First-principles data

crystal & symmetry & theory & density of states within about 0.2 eV of the Fermi level [states/eV per atom] & Drude plasma energy (mean over directions) [eV] & resistivity times mean free path, ρλ (mean over directions) [10⁻¹⁶ Ω m²] \\
\hline
ScV₂N₂ & Immm & r²SCAN & 0.467 & 4.026 & 12.99 \\